First-principles data

Within PET-OMat-S (machine-learned potential), WNi4CoFe2 in P4/mmm, tetragonal (1:1 superlattice) is found to have a volume of 11.5 Å³/atom.

IrAlTa3Zr3 in R3, rhombohedral (1:1 superlattice) was studied in HSE06 (remark: doubtful: it includes the strain energy of another functional's geometry), where its formation energy equals -0.34 eV/atom.